Simulation summary

| crystal | space group | system | functional | work function φ [eV] |
|---|---|---|---|---|
| FeRuTi₆ | I4/mmm | (100) facet, 4.2 Å thick film | DFT (PBEsol) | 4.1 |